Simulation summary

GGA-PBEsol run on hexagonal Ti2BSn [P63/mmc] finished: average volume per atom = 15.6 A^3/atom
GGA-PBE run on LuScTa2O8 [P2] finished: average volume per atom = 12.2 A^3/atom
rev-vdW-DF2 run on WMoSe4 [P-6m2], +2.25% biaxial strain in the (0001) plane finished: average volume per atom = 21.7 A^3/atom
GGA-PBEsol run on GaAlSb2 [Cm] finished: directionally averaged hole effective mass (harmonic mean) = 0.102 m_0